Simulation summary

Formula	Symmetry	System	Method	Remark	Result
α-Al2O3	R-3c	Ca on Al's site next to Hf on Al's site, in its lowest form at each charge	DD-r2SCAN	not checked against measurements	V_rel (q = 0) 22.1 Å^3; biaxial strain coefficient of the formation energy, (001) plane, tensile strain positive, charge state q = 0 -725 meV/%; formation energy change per unit tensile strain under [100] uniaxial stress, defect charge 0 -256 meV/%
diamond-cubic germanium	-	substitutional N adjacent to substitutional N (N_Ge–N_Ge), lowest-energy structure taken separately for each charge	DD-r2SCAN	-	V_rel (q = 0) -37.9 Å^3; biaxial strain coefficient of the formation energy, (001) plane, tensile strain positive, charge state q = 0 227 meV/%; strain sensitivity of the defect formation energy under [110] uniaxial tensile stress, signed minimum over orientations (q = 0) 11 meV/%; dE_f/dε for uniaxial stress ∥ [110] (ε > 0 in tension, q = 0, max. over orientations) 211 meV/%
bixbyite In2O3	Ia-3	C on O's site next to Ga on In's site, in its lowest form at each charge	r²SCAN	not checked against measurements	relaxation volume of the defect with charge +4, electron chemical potential at the VBM 17.6 Å^3; relaxation volume (charge state +4, electron reservoir at the CBM) 39.2 Å^3; lower bound over defect orientations of the formation energy change per unit tensile biaxial strain in the (001) plane, charge +4, Fermi level at VBM -253 meV/%; largest (most positive) strain derivative of the formation energy among defect orientations, (001) biaxial tension, charge state +4, Fermi level at the valence band maximum -63 meV/%; minimum ∂E_form/∂ε over orientations, uniaxial tension along [110] with lateral relaxation, charge state +4, Fermi level at Ev -116 meV/%; maximum strain derivative of the defect formation energy over orientations, uniaxial tension along [110], charge state +4, Fermi level at the VBM 9 meV/%
zircon-type hafnium silicate	-	Al-on-Si substitution adjacent to an interstitial H atom (Al_Si–H_i), lowest-energy structure taken separately for each charge	HSEsol	not checked against measurements	V_rel (q = 0) 5.3 Å^3; biaxial strain coefficient of the formation energy, (001) plane, tensile strain positive, charge state q = 0 -63 meV/%; strain sensitivity of the defect formation energy under [100] uniaxial tensile stress, signed minimum over orientations (q = 0) -60 meV/%; dE_f/dε for uniaxial stress ∥ [100] (ε > 0 in tension, q = 0, max. over orientations) 0 meV/%
ferroelectric orthorhombic hafnium oxide	-	La-on-Hf substitution adjacent to a Mg-on-Hf substitution (La_Hf–Mg_Hf), lowest-energy structure taken separately for each charge	r²SCAN	not checked against measurements	V_rel (q = 0) 12.9 Å^3
diamond cubic Si	Fd-3m	Bi on Si's site next to Te on Si's site, in its lowest form at each charge	HSE	-	relaxation volume of the defect with charge +1, electron chemical potential at the VBM 26.3 Å^3; relaxation volume (charge state +1, electron reservoir at the CBM) 23.4 Å^3; biaxial strain coefficient of the formation energy ((001) plane, tensile strain positive) in charge state +1, Fermi energy at the valence-band maximum -202 meV/%; minimum ∂E_form/∂ε over orientations, uniaxial tension along [110] with lateral relaxation, charge state +1, Fermi level at Ev -113 meV/%; maximum strain derivative of the defect formation energy over orientations, uniaxial tension along [110], charge state +1, Fermi level at the VBM -75 meV/%
ordered Hf0.5Zr0.5O2	#7	C-on-O substitution adjacent to a C-on-O substitution (C_O–C_O), ordered alloy, lowest-energy configuration for each charge state	r²SCAN	not checked against measurements	V_rel (q = 0) 7.3 Å^3; biaxial strain coefficient of the formation energy, (001) plane, tensile strain positive, charge state q = 0 -355 meV/%; formation energy change per unit tensile strain under [100] uniaxial stress, defect charge 0 -130 meV/%
tetragonal germanium dioxide	-	interstitial Co atom (Co_i), at the global minimum of its migration energy profile	HSE	a rival form or path lies close; not checked against measurements	relaxation volume of the defect with charge +3, electron chemical potential at the VBM 15.4 Å^3; relaxation volume (charge state +3, electron reservoir at the CBM) 40.7 Å^3
BN	F-43m	Be on B's site next to a vacancy of N, in its lowest form at each charge	HSE	not checked against measurements	V_rel (q = 0) 0.4 Å^3; biaxial strain coefficient of the formation energy, (001) plane, tensile strain positive, charge state q = 0 -16 meV/%; strain sensitivity of the defect formation energy under [110] uniaxial tensile stress, signed minimum over orientations (q = 0) -22 meV/%; dE_f/dε for uniaxial stress ∥ [110] (ε > 0 in tension, q = 0, max. over orientations) 6 meV/%
zinc-blende SiGe	F-43m	Fe on Si's site, an ordered alloy, in its lowest form at each charge	DD-r2SCAN	not checked against measurements	relaxation volume of the defect with charge -1, electron chemical potential at the VBM 3.3 Å^3; relaxation volume (charge state -1, electron reservoir at the CBM) 6.0 Å^3; biaxial strain coefficient of the formation energy ((001) plane, tensile strain positive) in charge state -1, Fermi energy at the valence-band maximum -23 meV/%; dE_f/dε (uniaxial stress ∥ [110], tensile ε > 0, q = -1, EF = E_VBM) -11 meV/%
4H-SiC	P63mc	B on C's site next to Si on C's site, in its lowest form at each charge	HSE	not checked against measurements	relaxation volume of the defect with charge -1, electron chemical potential at the VBM 20.6 Å^3; relaxation volume (charge state -1, electron reservoir at the CBM) 20.3 Å^3; biaxial strain coefficient of the formation energy ((001) plane, tensile strain positive) in charge state -1, Fermi energy at the valence-band maximum -497 meV/%; minimum ∂E_form/∂ε over orientations, uniaxial tension along [100] with lateral relaxation, charge state -1, Fermi level at Ev -201 meV/%; maximum strain derivative of the defect formation energy over orientations, uniaxial tension along [100], charge state -1, Fermi level at the VBM -189 meV/%
carbon	#227	Al_C at the (111) intrinsic stacking fault, q = 0, including its carrier, as in heavily doped material	r2SCAN (VASP)	-	relaxation volume far from the fault 10.2 Å^3
sphalerite zinc telluride	-	Al-on-Zn substitution adjacent to an Al-on-Zn substitution (Al_Zn–Al_Zn), lowest-energy structure taken separately for each charge	HSE	not checked against measurements	V_rel (q = 0) 6.1 Å^3; minimum dE_f/dε over defect orientations for biaxial tensile strain in the (001) plane, charge state 0 -28 meV/%; (dE_f/dε_∥)_max over orientations, (001) biaxial strain, tension positive, q = 0 5 meV/%; strain sensitivity of the defect formation energy under [110] uniaxial tensile stress, signed minimum over orientations (q = 0) -29 meV/%; dE_f/dε for uniaxial stress ∥ [110] (ε > 0 in tension, q = 0, max. over orientations) 9 meV/%
zinc-blende aluminum arsenide	#216	vanadium-on-Al substitution, lowest-energy structure taken separately for each charge	DD-r2SCAN	not checked against measurements	V_rel (q = 0) 2.6 Å^3; biaxial strain coefficient of the formation energy, (001) plane, tensile strain positive, charge state q = 0 -13 meV/%; formation energy change per unit tensile strain under [110] uniaxial stress, defect charge 0 -7 meV/%
wurtzite ZnO	P63mc	Pb on Zn's site, in its lowest form at each charge	r²SCAN	not checked against measurements	relaxation volume of the defect with charge +1, electron chemical potential at the VBM 14.4 Å^3; relaxation volume (charge state +1, electron reservoir at the CBM) 16.1 Å^3; biaxial strain coefficient of the formation energy ((001) plane, tensile strain positive) in charge state +1, Fermi energy at the valence-band maximum -147 meV/%; dE_f/dε (uniaxial stress ∥ [100], tensile ε > 0, q = +1, EF = E_VBM) -39 meV/%
m-zirconia	-	Al-on-Zr substitution adjacent to an Al-on-Zr substitution (Al_Zr–Al_Zr), lowest-energy structure taken separately for each charge	DD-r2SCAN	not checked against measurements	relaxation volume of the defect with charge -2, electron chemical potential at the VBM -3.6 Å^3; relaxation volume (charge state -2, electron reservoir at the CBM) -4.3 Å^3; biaxial strain coefficient of the formation energy ((001) plane, tensile strain positive) in charge state -2, Fermi energy at the valence-band maximum 261 meV/%; dE_f/dε (uniaxial stress ∥ [100], tensile ε > 0, q = -2, EF = E_VBM) -42 meV/%
wurtzite GaN	P63mc	O on N's site next to Sn on Ga's site, in its lowest form at each charge	DD-r2SCAN	the pair may not be bound; not checked against measurements	relaxation volume of the defect with charge +2, electron chemical potential at the VBM 8.0 Å^3; relaxation volume (charge state +2, electron reservoir at the CBM) 20.1 Å^3; biaxial strain coefficient of the formation energy ((001) plane, tensile strain positive) in charge state +2, Fermi energy at the valence-band maximum -227 meV/%; minimum ∂E_form/∂ε over orientations, uniaxial tension along [100] with lateral relaxation, charge state +2, Fermi level at Ev -80 meV/%; maximum strain derivative of the defect formation energy over orientations, uniaxial tension along [100], charge state +2, Fermi level at the VBM -75 meV/%
cubic Y2O3	Ia-3	interstitial Pt, in the lowest form on its migration path	GGA-PBEsol	not checked against measurements	V_rel (q = 0) 20.7 Å^3
alpha-quartz silica	-	Ge-on-Si substitution adjacent to a N-on-O substitution (Ge_Si–N_O), lowest-energy structure taken separately for each charge	HSE	not checked against measurements	relaxation volume of the defect with charge -1, electron chemical potential at the VBM 6.8 Å^3; relaxation volume (charge state -1, electron reservoir at the CBM) -10.0 Å^3; biaxial strain coefficient of the formation energy ((001) plane, tensile strain positive) in charge state -1, Fermi energy at the valence-band maximum -28 meV/%; minimum ∂E_form/∂ε over orientations, uniaxial tension along [100] with lateral relaxation, charge state -1, Fermi level at Ev -21 meV/%; maximum strain derivative of the defect formation energy over orientations, uniaxial tension along [100], charge state -1, Fermi level at the VBM -8 meV/%
zircon-type ZrSiO4	-	Al-on-Si substitution adjacent to an interstitial H atom (Al_Si–H_i), lowest-energy structure taken separately for each charge	r²SCAN	the pair may not be bound; not checked against measurements	relaxation volume of the defect with charge -2, electron chemical potential at the VBM 9.0 Å^3; relaxation volume (charge state -2, electron reservoir at the CBM) 0.1 Å^3; biaxial strain coefficient of the formation energy ((001) plane, tensile strain positive) in charge state -2, Fermi energy at the valence-band maximum -19 meV/%; minimum ∂E_form/∂ε over orientations, uniaxial tension along [100] with lateral relaxation, charge state -2, Fermi level at Ev -21 meV/%; maximum strain derivative of the defect formation energy over orientations, uniaxial tension along [100], charge state -2, Fermi level at the VBM 2 meV/%
rhombohedral lanthanum aluminate	#167	interstitial As atom (As_i), at the global minimum of its migration energy profile	r²SCAN	rough, as the host's stress is far from linear; not checked against measurements	relaxation volume of the defect with charge +3, electron chemical potential at the VBM 26.1 Å^3; relaxation volume (charge state +3, electron reservoir at the CBM) 23.3 Å^3
zinc-blende ZnS	#216	Ag-on-Zn substitution adjacent to an Al-on-Zn substitution (Ag_Zn–Al_Zn), lowest-energy structure taken separately for each charge	r²SCAN	not checked against measurements	relaxation volume of the defect with charge +1, electron chemical potential at the VBM 9.0 Å^3; relaxation volume (charge state +1, electron reservoir at the CBM) 18.4 Å^3; lower bound over defect orientations of the formation energy change per unit tensile biaxial strain in the (001) plane, charge +1, Fermi level at VBM -80 meV/%; largest (most positive) strain derivative of the formation energy among defect orientations, (001) biaxial tension, charge state +1, Fermi level at the valence band maximum -14 meV/%; minimum ∂E_form/∂ε over orientations, uniaxial tension along [110] with lateral relaxation, charge state +1, Fermi level at Ev -46 meV/%; maximum strain derivative of the defect formation energy over orientations, uniaxial tension along [110], charge state +1, Fermi level at the VBM 2 meV/%
disilicon dinitride oxide	#36	Al-on-Si substitution adjacent to a vacancy on the N sublattice (Al_Si–V_N), lowest-energy structure taken separately for each charge	HSE	not checked against measurements	relaxation volume of the defect with charge -1, electron chemical potential at the VBM 5.3 Å^3; relaxation volume (charge state -1, electron reservoir at the CBM) -4.0 Å^3
CuAu-I ordered In0.5Ga0.5As	-	Hg-on-Ga substitution (Hg_Ga), ordered alloy, lowest-energy configuration for each charge state	r²SCAN	not checked against measurements	relaxation volume of the defect with charge -1, electron chemical potential at the VBM 10.3 Å^3; relaxation volume (charge state -1, electron reservoir at the CBM) -5.1 Å^3; biaxial strain coefficient of the formation energy ((001) plane, tensile strain positive) in charge state -1, Fermi energy at the valence-band maximum -21 meV/%; strain derivative of the defect formation energy, dE_f/dε, for uniaxial tensile stress along [100] (tetragonal cell axes), q = -1, EF at the VBM -11 meV/%
β-silicon nitride	-	Ti-on-Si substitution adjacent to an interstitial H atom (Ti_Si–H_i), lowest-energy structure taken separately for each charge	DD-r2SCAN	not checked against measurements	relaxation volume of the defect with charge +1, electron chemical potential at the VBM 8.7 Å^3; relaxation volume (charge state +1, electron reservoir at the CBM) 11.0 Å^3; biaxial strain coefficient of the formation energy ((001) plane, tensile strain positive) in charge state +1, Fermi energy at the valence-band maximum -216 meV/%; minimum ∂E_form/∂ε over orientations, uniaxial tension along [100] with lateral relaxation, charge state +1, Fermi level at Ev -90 meV/%; maximum strain derivative of the defect formation energy over orientations, uniaxial tension along [100], charge state +1, Fermi level at the VBM -45 meV/%
titanium disilicide	#63	N hopping between interstitial positions, highest-energy TS for 3D migration, N neighbors: 2 Si	r²SCAN	rough, from a coarse k-mesh	Ω_rel 11.1 Å^3
cuprous oxide	#224	interstitial K atom (K_i), at the global minimum of its migration energy profile	GGA-PBEsol	a rival form or path lies close; not checked against measurements	relaxation volume of the defect with charge +1, electron chemical potential at the VBM 15.3 Å^3; relaxation volume (charge state +1, electron reservoir at the CBM) 18.2 Å^3
zinc-blende cadmium telluride	-	W-on-Cd substitution (W_Cd), lowest-energy structure taken separately for each charge	HSE	not checked against measurements	V_rel (q = 0) -6.6 Å^3; minimum dE_f/dε over defect orientations for biaxial tensile strain in the (001) plane, charge state 0 -45 meV/%; (dE_f/dε_∥)_max over orientations, (001) biaxial strain, tension positive, q = 0 40 meV/%; strain sensitivity of the defect formation energy under [110] uniaxial tensile stress, signed minimum over orientations (q = 0) -22 meV/%; dE_f/dε for uniaxial stress ∥ [110] (ε > 0 in tension, q = 0, max. over orientations) 20 meV/%
rutile tin dioxide	#136	Al-on-Sn substitution adjacent to a Sb-on-Sn substitution (Al_Sn–Sb_Sn), lowest-energy structure taken separately for each charge	HSEsol	not checked against measurements	V_rel (q = 0) -10.3 Å^3; biaxial strain coefficient of the formation energy, (001) plane, tensile strain positive, charge state q = 0 126 meV/%; formation energy change per unit tensile strain under [100] uniaxial stress, defect charge 0 25 meV/%
zinc-blende gallium arsenide	-	Cu-on-Ga substitution adjacent to an interstitial Li atom (Cu_Ga–Li_i), lowest-energy structure taken separately for each charge	HSE	-	V_rel (q = 0) 1.5 Å^3; minimum dE_f/dε over defect orientations for biaxial tensile strain in the (001) plane, charge state 0 -12 meV/%; (dE_f/dε_∥)_max over orientations, (001) biaxial strain, tension positive, q = 0 1 meV/%; strain sensitivity of the defect formation energy under [110] uniaxial tensile stress, signed minimum over orientations (q = 0) -26 meV/%; dE_f/dε for uniaxial stress ∥ [110] (ε > 0 in tension, q = 0, max. over orientations) 24 meV/%
beta-gallium oxide	-	Ti-on-Ga substitution adjacent to a Zn-on-Ga substitution (Ti_Ga–Zn_Ga), lowest-energy structure taken separately for each charge	r²SCAN	not checked against measurements	V_rel (q = 0) 4.7 Å^3; biaxial strain coefficient of the formation energy, (001) plane, tensile strain positive, charge state q = 0 -73 meV/%; formation energy change per unit tensile strain under [100] uniaxial stress, defect charge 0 -16 meV/%
wurtzite AlN	P63mc	Sc on Al's site next to interstitial N, in its lowest form at each charge	r²SCAN	not checked against measurements	V_rel (q = 0) 16.2 Å^3; biaxial strain coefficient of the formation energy, (001) plane, tensile strain positive, charge state q = 0 -427 meV/%; strain sensitivity of the defect formation energy under [100] uniaxial tensile stress, signed minimum over orientations (q = 0) -193 meV/%; dE_f/dε for uniaxial stress ∥ [100] (ε > 0 in tension, q = 0, max. over orientations) -132 meV/%